YVSe4 (I41/amd)
functional: DFT-PBEsol
C33: 105.6 GPa
C44: 18.11 GPa
Poisson's ratio νH in the Hill approximation: 0.360
polycrystalline P-wave velocity: 3.929 km s⁻¹
aggregate shear-wave velocity VS: 1.839 km s⁻¹
Debye temperature from elastic wave velocities: 206.1 K